With r2SCAN+U, we obtain for CoAlO3 (#148) a net moment of 0.0 μB/atom.

Calculations on GaSiAsSe (#187) with r2SCAN+D4 yield a net moment of 0.0 μB/atom.

With r²SCAN, we obtain for chalcopyrite CuBSe2 (I-42d) a lattice thermal conductivity in its best direction at 300 K by the Boltzmann equation in r2SCAN of 7.93 W/(m K).

Calculations on α-LiAlO2 with DD-r2SCANH yield a calculated band gap of 10.7 eV.

Calculations on Hg2As3P (P21) (temperature: 600, bands: hse06, carriers: holes, doping: 19) with AMSET without the carriers' screening of phonons (r2SCAN's bands fitted to HSE06's, with spin-orbit coupling) yield a mobility of holes at 600 K by AMSET of 30 cm²/(V s), a mobility of holes at 600 K by AMSET along the second-best axis of 25 cm²/(V s), a share of polar phonons in the pure crystal's scattering of holes at 600 K of 89 %, a rate at which polar phonons scatter holes in the pure crystal at 600 K of 90.8 per ps, a mobility with 10¹⁹ holes per cm³ at 600 K by AMSET of 27 cm²/(V s) and a conductivity with 10¹⁹ holes per cm³ at 600 K by AMSET of 43 S/cm.

Calculations on TiGeO4 (#65) with r²SCAN yield a static permittivity of 56.

With r²SCAN, we obtain for ScHf3Os4 (#229) a volume of 17 Å³/atom.

With HSE06, we obtain for Pb2TiPoO6 (#12) a calculated band gap of 2.7 eV.

With r2SCAN+rVV10, we obtain for Cs2CaSnCl6 (#75) a volume of 32 Å³/atom.

Calculations on CuAlSi2As4 (#112) with DD-r2SCANH with spin-orbit coupling yield a calculated band gap of 0.7 eV.

Calculations on Na16In4SnTe12 (#197) with Meep, on r2SCAN with the gap of HSE06 yield a wire-grid extinction ratio at 248 nm of 38.8 dB and a wire-grid transmittance at 248 nm of 43 %.

With Boltzmann equation in r2SCAN+U, with O's mass set to 40, we obtain for delafossite CuRhO2 (#166) (temperature: 300, mass of: O, mass: 40.0) a mean lattice thermal conductivity at 300 K by the Boltzmann equation in r2SCAN+U, with one element's mass changed of 50.05 W/(m K), a lattice thermal conductivity in its best direction at 300 K by the Boltzmann equation in r2SCAN+U, with one element's mass changed of 52.17 W/(m K), a lattice thermal conductivity in its worst direction at 300 K by the Boltzmann equation in r2SCAN+U, with one element's mass changed of 45.81 W/(m K), a ratio of the best direction's lattice thermal conductivity to the worst's at 300 K by the Boltzmann equation in r2SCAN+U, with one element's mass changed of 1.14, a mean lattice thermal conductivity with one isotope of each element at 300 K by the Boltzmann equation in r2SCAN+U, with one element's mass changed of 50.76 W/(m K) and a mean width of the phonons, as a share of their frequency, at 300 K by the Boltzmann equation in r2SCAN+U, with one element's mass changed of 0.77 %.

Calculations on the (112) SrCo2Al9 surface (#141) (non-spin-polarized) with r²SCAN yield a work function of 4.0 eV.

With HSE06, we obtain for BeSi5C4N2 (#115) a calculated band gap of 2.6 eV.

Calculations on ZrTiO4 (Pc) with r2SCAN+rVV10 yield a volume of 11 Å³/atom.

With r²SCAN, we obtain for CaZnSiH (#129) a root-mean-square Fermi velocity of 7.17 10⁵ m/s and a ratio of the middle to the lowest plasma frequency of 1.7.